First-principles data

When Cs2MgPu2Se6 in C2/m is calculated with HSE06 hybrid DFT, the calculated direct band gap is 1.33 eV.
When CaGaO(BO3) in Ccc2 is calculated with HSE06 hybrid DFT, the calculated direct band gap is 5.93 eV and the calculated band gap with SOC is 5.86 eV.
We ran r2SCAN+rVV10 on K3Fe2Se4 in Pnma and found that its calculated direct band gap is 1.31 eV.
We ran HSE06 hybrid DFT on RbCuRhCl6 in C2 and found that its calculated direct band gap is 2.41 eV.
Measurements on AgF (Fm-3m) find a smallest direct gap of 4.63 eV (single crystal, direct transition at zone centre). Measurements on AgF (rocksalt, Fm-3m) find a band gap of 2.8 eV (indirect). When AgF in P63/mmc is calculated with HSE06 hybrid DFT, the calculated direct band gap is 2.08 eV and the calculated band gap with SOC is 1.42 eV.
When LiTbS2 in R-3m is calculated with HSE06 hybrid DFT (remark: 4f levels left out), the calculated direct band gap is 3.87 eV.
When SrTeSe2 in Cmc21 is calculated with HSE06 hybrid DFT, the calculated direct band gap is 0.98 eV, the calculated band gap with SOC is 0.86 eV and the calculated E_g^dir (with SOC) is 0.95 eV.
We ran HSE06 hybrid DFT on Na2NiRh2S6 in C2/m and found that its calculated direct band gap is 1.56 eV and its calculated band gap with SOC is 1.38 eV.